Simulation summary

Formula & Space group & Theory & Result \\
\hline
La2RhCuAu & P2_1/m & r2SCAN & main component Vzz of the EFG tensor at Rh -15.0 ×10²¹ V/m²; (Vxx − Vyy)/Vzz at the Rh site 0.47; main component Vzz of the EFG tensor at Cu -3.09 ×10²¹ V/m²; (Vxx − Vyy)/Vzz at the Cu site 0.39; magnitude of CQ(Cu) 16.4 MHz; highest-frequency Cu NQR line 8.41 MHz \\
ordered Zr0.75Ti0.25Sb0.5P0.5 & P3m1 & r2SCAN & main component Vzz of the EFG tensor at Ti -1.31 ×10²¹ V/m²; (Vxx − Vyy)/Vzz at the Ti site 0.00; magnitude of CQ(Ti) 7.80 MHz; highest-frequency Ti NQR line 1.67 MHz \\
KTl2VO4 & Pmn2_1 & r2SCAN+rVV10 & main component Vzz of the EFG tensor at V 0.82 ×10²¹ V/m²; (Vxx − Vyy)/Vzz at the V site 0.46; magnitude of CQ(V) 1.02 MHz; highest-frequency V NQR line 0.215 MHz \\
SrYCoO4 & C2 & r2SCAN+U & main component Vzz of the EFG tensor at Sr -4.53 ×10²¹ V/m²; (Vxx − Vyy)/Vzz at the Sr site 0.24; magnitude of CQ(Sr) 33.4 MHz; highest-frequency Sr NQR line 5.54 MHz; main component Vzz of the EFG tensor at Y -6.88 ×10²¹ V/m²; (Vxx − Vyy)/Vzz at the Y site 0.29 \\